Simulation summary

| Formula | Symmetry | System | Theory | Remark | Result |
|---|---|---|---|---|---|
| SiCl4 on unpassivated GaN(10-10) | - | coverage 1.01 per nm², reacted: split into SiCl3 (on Ga and N) and Cl (on Ga), 1 Si-Cl bond opened | HSE06-D3//r2SCAN+rVV10 | not checked against measurements; other products may be lower | adsorption energy with surface reaction, referenced to the gas-phase molecule (exothermic negative) -3.32 eV |
| breakdown of Mo(CO)6 already adsorbed on molybdenum (111) into Mo(CO)5* and CO* | - | - | RPBE//rev-vdW-DF2 | this method puts whole depositions too far uphill | energy change of the surface reaction, each species adsorbed on its own -0.68 eV |
| B2 ScCu | - | - | r2SCAN | not checked against measurements | square of the Drude plasma energy, (ħω_p)² 30.7 eV² |
| otherwise bare amorphous Al2O3 slab carrying 14.4 adsorbed HCl per nm² | - | surface area of 1.11 nm² per cell | r2SCAN+rVV10 | a rebuilt layer, which a real surface needn't reach; one patch of a glass that a learned potential made | mean net atomic charge (Bader) of added Cl with 1 Al neighbours -0.81 e; d_Cl-Al (avg.), added Cl bound to 1 Al 2.189 Å |
| Si28B6P4O75 model of BPSG with three B and two P for every 14 Si | - | reaction Si-O + NH3 → Si-NH2 + H-O of one molecule with one Si-O bond, one site selected for a low-lying product, d(Si–O) = 1.65 Å, ∠Si–O–P = 137°, attacked Si with 4 O neighbors, leaving O with 1 P and 1 Si | PBE0-D3(BJ) on r2SCAN+rVV10 geometries | the glass is a bond-switching model | theoretical E_LUMO − E_HOMO at Γ for the starting cell without the molecule 7.73 eV; theoretical zone-centre energy gap of the cell before the neighbouring molecule reacts 7.62 eV; theoretical zone-centre energy gap of the cell at the reaction's saddle point 6.56 eV; theoretical zone-center band gap of the reacted supercell 6.72 eV |
| 4H-silicon carbide | - | Co_Si defect, most stable geometry for each charge state | DD-r2SCAN | the spin is unsure; not checked against measurements | ε(0/1-) − E_v 1.41 eV; pressure coefficient of ε(0/-1) − E_V 14 meV/GPa; pressure coefficient of E_C − ε(0/-1) -11 meV/GPa |
| cubic ruthenium aluminide (RuAl) | Pm-3m, No. 221 | randomly distributed Ru_Al substitutional defects, c = 11.8/100 per lattice site, or 24% relative to Al sites only | PBEsol | run without spin, though such a defect may be magnetic | DOS at E_F 0.80 states/(eV atom) |
| single Y adatom on a freestanding 1T-SnS2 monolayer | - | - | r2SCAN+rVV10 | depends on the cell's size; not checked against measurements | binding energy of the free neutral atom to the sheet (positive if bound) 6.05 eV |
| P-4m2 Si3Ge with 2.08% of the Ge atoms replaced by P (2.5×10²⁰ cm⁻³) | - | ordered alloy, neutral dopants in a periodic supercell, undoped r2SCAN lattice parameters, without SOC | r2SCAN | the same calculation in HSE06 missed its lab check; the sampled k-points may miss some valleys | Drude effective mass of the pure host with as many conduction electrons on a homogeneous positive background 0.436 mₑ; bare plasma frequency ω_p of the dopant-free host with equally many electrons in jellium 0.892 eV |
| cubic cobalt aluminide (CoAl) | Pm-3m, No. 221 | O bound to the Co vacancy, O coordination: 1 Co + 4 Al | r2SCAN | not checked against measurements; run without spin, though r2SCAN would give the crystal moments | vacancy trapping energy of interstitial oxygen neglecting zero-point energy (positive when trapping is favorable) 2.14 eV; interstitial O–vacancy binding energy including zero-point energy (positive = attractive) 2.14 eV |
| Mo atom at an interstitial site inside a suspended 2H-MoTe2 monolayer | - | - | dielectric-dependent range-separated hybrid r2SCAN | a charge is only barely stable; such values missed their lab check | ε(2+/1+) − E_v 0.02 eV; E_c − ε(2+/1+) 1.89 eV; vacuum-aligned ε(+2/+1) -5.38 eV |
| organosilicate glass (SiCOH) with 25% of its bridges as Si-CH2-Si (Si32C16O48H32 model) | - | reaction Si-O + NH3 → Si-NH2 + H-O of one molecule with one Si-O bond, initial adsorbate-free structure, one representative bond, r = 1.62 Å, attacked atom Si (neighbors O ×4), leaving atom O (neighbors Si ×2, bond angle 136°) | r2SCAN+rVV10 | the glass is a bond-switching model | partial charge of the attacked silicon from Bader analysis 3.26 e; net Bader charge on the departing O -1.64 e |
| SiGe (F-43m) with a substitutional nitrogen concentration of 1.5×10²¹ cm⁻³ (6.25% of the germanium sublattice) | - | ordered alloy at its undoped r2SCAN lattice constants, regularly spaced neutral dopants with local 3m symmetry, without spin-orbit effects | LAK on r2SCAN geometries | not checked against measurements; another form is close in energy, and other methods may prefer it | change in energy with doping of the lowest level split from the top of the valence band, for minority spin -0.136 eV; share of the valence-band-edge spectral weight in its lowest-energy split component (minority spin) 55 %; doping-induced energy shift of the second-lowest VBM sublevel, minority spin -0.013 eV; VBM spectral weight in the second lowest of its split levels (minority spin) 25 % |
| the gas-phase reaction Ti(OtBu)4 + SiH4 → TiH(OtBu)3 + SiH3(OtBu) | - | - | ωB97M(2)//PBE0-D3(BJ) | not checked against measurements | enthalpy of reaction at 298 K 77.2 kJ mol⁻¹ |
| gas-phase reaction Al(MeCp)Cl2 → Al(MeCp)Cl + Cl | - | - | a collision-limit estimate on ωB97M(2)//PBE0-D3(BJ) with Lindemann falloff | not checked against measurements | log10 of the upper-bound first-order rate constant (s⁻¹) at 300 °C under 100 Pa of N2 -26.1 |
| the product complex of the gas-phase ligand exchange Ga(CH3)3 + Al(CH3)2Cl → Ga(CH3)2Cl + Al(CH3)3 | - | singlet | ωB97X-D3(BJ) | - | Ga–C distance (bond broken in the reaction) 2.16 Å; Ga–C Mayer BO (bond cleaved in the reaction) 0.58; Al–Cl distance (bond broken in the reaction) 2.27 Å; Al–Cl Mayer BO (bond cleaved in the reaction) 0.69; r(Ga–Cl) for the bond made in the reaction 2.40 Å; Ga–Cl Mayer BO (bond made in the reaction) 0.46 |
| Cu2O(100) with 5.6 bridging OH per nm² (a model of copper's native oxide) | - | reaction O-H* + AlMe3 → O-AlMe2* + CH4 (AlMe3 = trimethylaluminium), 1.43 nm² cell | r2SCAN+rVV10 | - | H–C separation at the saddle point for the bond that forms 1.51 Å; Al–O separation at the saddle point for the bond that forms 1.87 Å; O–H separation at the saddle point for the bond that breaks 1.17 Å; Al–C separation at the saddle point for the bond that breaks 2.11 Å; lower bound on the saddle-point imaginary frequency 1118 1/cm; zero-point energy correction to the transition-state energy relative to the separated reactants -0.04 eV |
| the reaction Ru(C6H6)(chd)(g) + 5/2 (CH3)3CNH2(g) → Ru(s) + 39/4 C2H4(g) + 5/2 HCN(g) | - | chd: 1,3-cyclohexadiene | ωB97M-V with measured sublimation enthalpies | this method missed its lab check | ΔH_298K for the reaction 9.16 eV |
| monoclinic HfO2(010) between TiN(001) electrodes with 7.5 more O per nm² | - | O atom (bonded to 1 Ti at 1.95 Å and 2 Hf at 2.13 to 2.17 Å; 1.6 Å from the defect's centre; 1.9 Å into the monoclinic HfO2(010) from the electrode's outer plane) at an O vacancy (2.1 Å into the monoclinic HfO2(010) from the electrode's outer plane) in a stack | PBEsol ΔSCF on r2SCAN geometries | atoms' shifts narrowly missed their lab check; one small model of the interface; includes a wider rearrangement of the stack; the oxide's binding energies are probably too high | O 1s binding energy relative to the Fermi level, calibrated to one measured line 530.56 eV |
| tungstenite (tungsten disulfide) | P63/mmc, No. 194 | C_W defect | r2SCAN+rVV10 | - | nearest-neighbour distance d_NN of C (neighbour: S), charge 0 1.79 Å; off-centre displacement of the C atom at charge 0 1.18 Å |
| clean Si(001)-(2×1) with a single substitutional Ga in the top layer, at the nearest equivalent site not directly bonded to the reaction site | - | reaction Si2H6(g) → Si2H5* + H* (dissociative adsorption) at the two atoms of one dimer (bare Si and bare Si), A = 2.36 nm² per surface cell | transition-state theory on r2SCAN+rVV10 | this method missed its lab check on barriers | log10 k (s⁻¹) for barrier crossing from the adsorbed state, 800 °C 10.7; log10 k (s⁻¹) for barrier crossing from the adsorbed state, 1000 °C 10.8 |
| amorphous TiO2 with 4.1 OH/nm² | - | reaction O-[C4H12NSi]* + Hf(NMe2)4 → O-Hf(NMe2)3* + [C4H12NSi]NMe2* (Hf(NMe2)4 = tetrakis(dimethylamido)hafnium) at a full inhibitor layer of bis(dimethylamino)dimethylsilane (bound by SiMe2(NMe2)2 + H* → SiC4H12N* + C2H7N; 2.0 per nm²), less one molecule per cell,, 1.46 nm² surface unit cell, gas-phase pressure of 10 Pa | transition-state theory on rev-vdW-DF2//r2SCAN+rVV10 | not checked against measurements; from a constrained structure, not a true saddle; one patch of a glass that a learned potential made; the product can fall back, so it assumes a further step that takes 1 s; the true top may be higher; with estimated vibrations | log10(net TOF / s⁻¹) at 150 °C, without competing reactions -8.6; log10(net TOF / s⁻¹) at 250 °C, without competing reactions -9.7; log10(net TOF / s⁻¹) at 350 °C, without competing reactions -11.2 |
| protonolysis channel of the gas-phase NbF5 + HN(CH3)2 reaction leading to Nb(N(CH3)2)F4 + HF | - | - | PW6B95-D3(BJ)//ωB97X-D3(BJ) | the same calculation in ωB97M-V missed its lab check on transition metals' reaction enthalpies | ΔH_rxn at 298 K 37.6 kJ mol⁻¹ |
| the aqueous equilibrium [Ga(CH3N5)(OH)(H2O)4]²⁺ ⇌ [Ga(CH3N5)(OH)2(H2O)3]⁺ + H⁺ | - | ligand, in any protonation state: 5-aminotetrazolate | ωB97M-V/C-PCM//B3LYP-D4 with no outer waters and a literature proton hydration energy | the same calculation in ωB97M-V/SMD missed its lab check | negative base-10 logarithm of the acid dissociation constant at 25 °C -2.3 |
| free-standing (001) slab of tetragonal (P42/nmc) HfO2 with 6 cation layers | - | indexing cell: 3.6 × 3.6 × 5.2 Å, supercell: 2×1, surfaces: bare | HSE06 on r2SCAN+rVV10 geometries | not checked against measurements; it may have no barrier to the lower form; only metastable | E_surf (mean of both faces) 1.32 J/m^2; energy with respect to the bulk monoclinic (P21/c) phase 502.7 meV per cation; magnitude of the vacuum potential step across the slab 0.00 eV |
| amorphous In-Ga-Zn oxide (In:Ga:Zn = 1:3:6) | - | O atom (bonded to 2 Ga and 1 Zn; to 2 Ga and 2 Zn without the defect; 3.36 Å from the defect) at an O vacancy (charge +2; the missing O was bonded to 1 In and 3 Zn; nearest metals Zn at 2.2 Å, In at 2.4 Å, Zn at 2.8 Å, Ga at 3.0 Å and Zn at 3.0 Å) | HSE06 on r2SCAN geometries | such values missed their lab check; a learned potential made the glass | ¹⁷O quadrupole coupling C_Q (eQV_zz/h) 4.91 MHz |
| Mg and W co-doped wurtzite GaN (6.25% and 2.08% of cation sites, respectively) | - | relaxed lattice parameters and positions (zero stress), one Ga44Mg3WN48 SQS, no configurational averaging | PBEsol | not checked against measurements | k_t² 1.8 % |
| rock salt Al0.67Sc0.33N with B on 2.08% of the cation sites | - | stress-free, one quasi-random Al31Sc16BN48 cell | r2SCAN+rVV10 | - | ECN of Al 5.8; mean bond length at Al sites 2.063 Å; ECN of Sc 5.9; mean bond length at Sc sites 2.161 Å; ECN of B 3.0; mean bond length at B sites 1.497 Å |
| HfZrO4 | Pc | Zn on Hf's site, an ordered alloy, in its lowest form at each charge | HSE06 | a doubtful state; not checked against measurements | lowest principal value of the force dipole tensor at defect charge q = 0 (positive when it dilates the crystal) -0.4 eV; second-largest principal component of the elastic dipole tensor for charge state 0 (positive if the defect expands the lattice) 6.4 eV; largest principal value of the elastic dipole tensor in charge state 0 (positive for lattice expansion) 12.0 eV |
| neutral Be atom interacting with a neutral Tc atom in vacuum | - | lowest electronic state obtained, classical binary collision, repulsive part of the potential only, technetium on beryllium at rest, incident energy in the lab frame | scalar-relativistic r2SCAN | not checked against measurements | S_n(E = 1186 eV) 398 eV Å²; S_n(E = 3559 eV) 656 eV Å²; S_n(E = 11864 eV) 977 eV Å²; S_n(E = 35592 eV) 1210 eV Å² |
| surface-bound SiCl2F2 on PtSi (011) in the b < a < c axis setting, Si-terminated | - | - | detailed balance with unit sticking on optB88-vdW//rev-vdW-DF2 | the same calculation in rev-vdW-DF2 missed its lab check on binding energies | log10 of the desorption rate constant in s⁻¹ at 200 °C 12.0; log10 of the desorption rate constant in s⁻¹ at 300 °C 12.6; log10 of the desorption rate constant in s⁻¹ at 400 °C 13.0 |
| regular Si-O bond near the interface of HfO2/SiO2 on Si0.75Ge0.25(001) strained to Si | - | 0.5 Å into the amorphous SiO2 from interface 1, the upper (001) face of Si0.75Ge0.25 against SiO2, total charge 0, reaction: Si-O + H2 → Si-H + H-O | r2SCAN + transition-state theory with a kT/h prefactor | one path at one site in one model; may include a change elsewhere in the stack; the reactants have a lower arrangement; not checked against measurements | common logarithm of the forward rate coefficient in s⁻¹, with zero-point correction, at 125 °C -12.0; common logarithm of the forward rate coefficient in s⁻¹, with zero-point correction, at 400 °C -1.6 |